Calculated properties

According to rev-vdW-DF2, one palladium atom incorporated on the titanium sublattice of TiSi at 5.1 Å below the Si/Ti-terminated (210) face (a > c > b) (remark: this method missed its lab check on pure metals) has an E_sub (Pd replacing Ti, solid Pd and Ti as references) of 1.73 eV.

At the RPBE on rescaled rev-vdW-DF2 geometries level, Pd in place of one Ir atom 4.6 Å below the stepped Ir(211) surface (remark: the same calculation in rev-vdW-DF2 missed its lab check on pure metals) shows an E_sub (Pd replacing Ir, solid Pd and Ir as references) of 0.48 eV.

According to BEEF-vdW on rescaled rev-vdW-DF2 geometries, one hydrogen atom replacing a host atom in the outermost atomic plane of the stepped (321) face of molybdenum (H at the side of the vacancy, vacancy formation included) (remark: the same calculation in rev-vdW-DF2 missed its lab check on pure metals) has a H-for-Mo substitution energy vs. ½ H2(g) and bulk Mo of -0.22 eV and a solute segregation energy (zero at the corresponding site 4.0 Å deep, negative where this site is more stable) of -2.95 eV.

At the BEEF-vdW on rescaled rev-vdW-DF2 geometries level, C49-TiSi2(021), Si-terminated, with one Si at 5.4 Å depth replaced by Pt (axes labelled so that a < c < b) (remark: the same calculation in rev-vdW-DF2 missed its lab check on pure metals; the real surface would probably be partly covered by its own adatoms) shows an E_sub (Pt replacing Si, solid Pt and Si as references) of 0.47 eV.

According to rev-vdW-DF2, S substituted for one N atom 2.1 Å below the TiN(100) surface (remark: this method missed its lab check on pure metals) has a substitution energy (S taken from gaseous H2S minus H2, N returned to gaseous NH3 minus 3/2 H2) of 2.80 eV and a solute segregation energy (zero at the corresponding site 4.3 Å deep, negative where this site is more stable) of 0.22 eV.

At the RPBE on rescaled rev-vdW-DF2 geometries level, one magnesium atom incorporated on the titanium sublattice of Ti5Si3 at 3.8 Å below the Si/Ti-terminated (0001) face (remark: the same calculation in rev-vdW-DF2 missed its lab check on pure metals) shows an E_sub (Mg replacing Ti, solid Mg and Ti as references) of 1.61 eV.

According to RPBE on rescaled rev-vdW-DF2 geometries, substitutional Ir on one Al site 5.8 Å below the Al-terminated RuAl(100) surface (remark: the same calculation in rev-vdW-DF2 missed its lab check on pure metals) has an E_sub (Ir replacing Al, solid Ir and Al as references) of 2.09 eV.

According to BEEF-vdW on rescaled rev-vdW-DF2 geometries, In in place of one N atom 0.8 Å below the N-terminated ε-TaN(10-11) surface (In relaxes off the site) (remark: the same calculation in rev-vdW-DF2 missed its lab check on pure metals) has a substitutional formation energy of In on the N site, referenced to InH3(g) − 3/2 H2 for In and NH3(g) − 3/2 H2 for N of -0.63 eV.

According to RPBE on rescaled rev-vdW-DF2 geometries, substitutional Hf at the Si site 0.4 Å below the Sc-terminated ScSi(010) surface (axis convention c < a < b) (remark: the same calculation in rev-vdW-DF2 missed its lab check on pure metals; run without spin, though it may be magnetic) has an E_sub (Hf replacing Si, solid Hf and Si as references) of 3.15 eV.

At the RPBE on rescaled rev-vdW-DF2 geometries level, Mo in place of one Si atom 4.5 Å below the Mo/Si-terminated tetragonal MoSi2(110) surface (remark: the same calculation in rev-vdW-DF2 missed its lab check on pure metals) shows an E_sub (Mo replacing Si, solid Mo and Si as references) of 2.99 eV.

At the rev-vdW-DF2 level, Al(111) with one Al atom 4.7 Å below the surface replaced by Nb (remark: this method missed its lab check on pure metals) shows an E_sub (Nb replacing Al, solid Nb and Al as references) of -1.14 eV.

At the BEEF-vdW on rescaled rev-vdW-DF2 geometries level, one iridium atom replacing titanium at a lattice site 4.2 Å below the terminating aluminum layer of the gamma-phase TiAl (110) surface (indexed on the four-atom unit cell) (remark: the same calculation in rev-vdW-DF2 missed its lab check on pure metals) shows an E_sub (Ir replacing Ti, solid Ir and Ti as references) of -0.48 eV.